First-principles data

compound	space group	case	functional	result
orthorhombic CoFeCrYC	Pmmm	-4.5% biaxial (001) strain at constant perpendicular cell length	DFT-LDA	net magnetic moment 0.00 μB per atom
trigonal PbWS2Se2	P3m1	-	r2SCAN+rVV10	volume 22.7 Å³ per atom
orthorhombic Ga2NP	Pmn21	-	DFT (PBEsol)	shear modulus (Hill average) 64.59 GPa; Young's modulus (Hill average) 163.3 GPa; Poisson's ratio (Hill average) 0.264; Vickers hardness (empirical estimate) 9.753 GPa; longitudinal speed of sound in a polycrystal 6.341 km/s; transverse speed of sound in a polycrystal 3.589 km/s
monoclinic Tl3RbCs2I6	C2/m	-3.6% biaxial strain parallel to (001)	DFT (PBEsol)	energy relative to the unstrained cell 4.727 meV/atom; mean in-plane stress, positive in tension -0.453 GPa